DFT results

* CaCuAu3Al8 in C2/m: PBEsol (remark: doubtful: the cell and its end members may not have kept one structure) energy of mixing from CaCu4Al8 and CaAu4Al8 in the I4/mmm structure -5.903 meV/atom